With PBEsol+DMFT, we obtain for a substitutional As impurity at the Fe site in tetragonal diiron boride in I4/mcm (substituted fraction x = 1/16) a largest paramagnetic-state d-shell local moment at long times of 1.250 μB and a maximum instantaneous local moment of a d shell of 2.097 μB.
With DFT-PBEsol, we obtain for CaSn2 (11-20) in R-3m (8.8 Å thick film) a work function of 3.81 eV.
With DFT-PBEsol, we obtain for Mg3RhCu2 (110) in P4/mmm (11.1 Å thick film) (remark: doubtful) an electronic density of states near the Fermi level (within about 0.2 eV) of 0.492 states/eV per atom.
With HSE06@PBE, we obtain for tin dioxide (001) in Fd-3m (11.2 Å thick film) a calculated direct band gap of 2.650 eV. As measured, bulk SnO2 (rutile, P42/mnm) has a band gap of 3.7 eV.
Calculations on Si substituting for Al (site 1 of 2) in Ta2Ru5Al3 in P-1 (1 in 9) with DFT-r2SCAN yield an energy of substitution of 0.01 eV.
Calculations on a substitutional N impurity at the O site (next to 1 Ni and 3 Sc) in CaSc4NiO8 in R3m (substituted fraction x = 1/16) with DFT-r2SCAN yield a cell parameter a of 6.341 angstrom, a c-axis lattice parameter of 15.05 angstrom, a mean dopant-site bond length (CN = 4) of 2.109 angstrom and a ΔV_atom/V_atom of -0.282 %.
Calculations on a substitutional As impurity at the Te site (site 2 of 2) in Pt2SSe2Te in Pm (substituted fraction x = 1/4) with rev-vdW-DF2 (remark: doubtful: it includes the strain energy of another functional's geometry) yield an energy of substitution of 0.26 eV.
With r2SCAN+D3(BJ)-ATM, we obtain for Cs3TaO4 in I-42m a formation energy from the elements of -2.41 eV per atom.